| Compound | Space group | Case | Theory | Remark | Substitution energy E_sub [eV] |
|---|---|---|---|---|---|
| Ru3Sn7 | Im-3m | substitutional Zn on the Sn site (7-fold site), substitution level 1/28 | rev-vdW-DF2 | doubtful: it includes the strain energy of another functional's geometry | 1.08 |
| MgGeP2 | I-42d | In substituting for Mg, 1 in 10 | r2SCAN+D3(BJ) | - | 1.79 |
| ZrMoZn4 | F-43m | substitutional Mn on the Mo site, substitution level 1/4 | LDA | doubtful: it includes the strain energy of another functional's geometry | 0.71 |
| infinite-layer SrCuO2 | P4/mmm | substitutional Pb on the Sr site, substitution level 1/8 | HSE06 | - | 4.39 |